First-principles data

[HSE] ZnCN2 (zinc cyanamide) (R-3m), biaxially strained by -1.6% in the (11-20) plane: calculated smallest valence-to-conduction band gap at the same k-point = 4.741 eV
[HSE] CuAuSn (F-43m): DOS near EF (about ±0.2 eV) = 0.284 states/eV per atom, ⟨vF⟩ = 14.63 10⁵ m/s